With sX-LDA, we obtain for a (100) film of SrS3 (about 13 Å thick, with O for the outermost S) (remark: doubtful: the cells may differ in a second way, such as a distortion that only some of them made, so their differences needn't come from the stated change) an electron affinity of 2.93 eV.
With HSE06, we obtain for a (100)-oriented inverse perovskite Ba<sub>3</sub>GeO surface [Pnma, #62] (11.3 Å slab) an electron affinity of 1.60 eV.
Calculations on a 2D sheet of MgV<sub>2</sub>Cl<sub>6</sub> [C2/m, #12] (1L) with HSE12 (remark: not the ground state) yield an electron affinity of 1.95 eV.
Calculations on a (010)-oriented SbAlTe<sub>3</sub> surface [P2<sub>1</sub>/m, #11] (4.0 Å slab) with HSE06 yield an electron affinity of 3.57 eV.
With PBEsol, we obtain for a (11-20) slab of RbNiBr<sub>3</sub> (rubidium nickel tribromide) [P6<sub>3</sub>/mmc, #194] (14.5 Å slab) (remark: not the ground state) an electron affinity of 4.78 eV.
Calculations on a (11-20)-oriented YIr<sub>2</sub>O<sub>6</sub> surface [P-31m, #162] (5.2 Å slab) with MS-B86bl (remark: not the ground state) yield an electron affinity of 5.25 eV.
With r2SCAN, we obtain for the (010) surface of SrLaCuTe3 [P21/m] (6.6 Å film) an electron affinity of 3.31 eV.
Calculations on a (010)-oriented Cs<sub>2</sub>Li<sub>3</sub>At<sub>5</sub> surface [C2/m, #12] (9.6 Å slab) with HSE06 yield an electron affinity of 2.13 eV.
With r2SCAN+SOC, we obtain for a (110)-oriented RbUAuSe<sub>3</sub> surface [Cmcm, #63] (7.9 Å slab) an electron affinity of 4.03 eV.
Calculations on a 2D sheet of YHSe<sub>2</sub> with LDA yield an electron affinity of 4.45 eV.
Calculations on the (001) surface of CdAs2 [P41212] (10.3 Å film) with HSE06 yield an electron affinity of 3.17 eV.
With HISS, we obtain for the (110) surface of AgAlO2 [I-42d] (7.0 Å film) an electron affinity of 3.64 eV.
Calculations on a (010)-oriented MgCd<sub>3</sub>S<sub>2</sub>Te<sub>2</sub> surface [Cm, #8] (10.9 Å slab) with HSE06 yield an electron affinity of 3.61 eV.
With r2SCAN, we obtain for a (001)-oriented CuCo<sub>2</sub>As<sub>2</sub>O<sub>8</sub> surface [P-1, #2] (6.2 Å slab) an electron affinity of 6.24 eV.
Calculations on the (001) surface of Pb3Sn2Se5 [Immm] (10.7 Å film) with GAM yield an electron affinity of 4.53 eV.
With r2SCAN+rVV10, we obtain for a 2D sheet of MnPd<sub>2</sub>O<sub>6</sub> [P-31m, #162] (1L) an electron affinity of 6.37 eV.